{"compound": "La2TaIr4Si3", "space_group": "P-4m2", "method": "r2SCAN", "reflectivity at 450 nm [%]": 45, "reflectivity at 550 nm [%]": 41, "reflectivity at 633 nm [%]": 42, "reflectivity at 650 nm [%]": 43}
{"compound": "Zr7As4", "space_group": "No. 12", "method": "r2SCAN", "average atomic basin volume of zirconium from Bader analysis [Å3]": 17.3, "average atomic basin volume of arsenic from Bader analysis [Å3]": 24.8}
{"compound": "RbY(SeO3)2", "space_group": "No. 62", "method": "r2SCAN", "hole effective mass along the a axis [m_e]": 1.5, "c-axis hole effective mass [m_e]": 2.9, "hole effective mass along [010] [m_e]": 6.8}
{"compound": "Sr6SbP3", "space_group": "P21/m", "method": "r²SCAN+rVV10", "B/G ratio": 1.92, "longitudinal acoustic velocity [km/s]": 4.20, "S-wave velocity V_S [km/s]": 2.33, "mean sound speed [km/s]": 2.59, "Debye characteristic temperature [K]": 238, "theoretical minimum κ_L [W/(m·K)]": 0.47}
{"compound": "ZrTiB4", "space_group": "No. 71", "method": "r2SCAN", "L* value": 78, "CIE a*": -1, "b* (CIELAB color)": 5, "C*": 6}
{"compound": "Sc2IrGa8", "space_group": "P4/mmm", "method": "r2SCAN", "C11 [GPa]": 172, "C12 [GPa]": 42.3, "C13 [GPa]": 67.1, "C33 [GPa]": 172, "C44 [GPa]": 41.3, "C66 [GPa]": 27.4}
{"compound": "La2MgPt3Si4", "space_group": "No. 115", "method": "r2SCAN", "mean net atomic charge of La from Bader analysis [e]": 1.59, "mean net atomic charge of Mg from Bader analysis [e]": 1.57, "mean net atomic charge of Pt from Bader analysis [e]": -1.83, "mean net atomic charge of Si from Bader analysis [e]": 0.18}
{"compound": "TaMnFeAl", "space_group": "F-43m", "method": "r2SCAN", "plasma frequency ω_p [eV]": 3.29, "r.m.s. Fermi speed [×10⁵ m/s]": 4.00, "interconnect figure of merit ρλ [×10⁻¹⁶ Ω m²]": 19.7, "spin polarization P of the electric current [%]": 71}